FeSeS (Pmn21) was studied in r²SCAN (remark: doubtful), where its electron effective mass equals 1.70 m_e.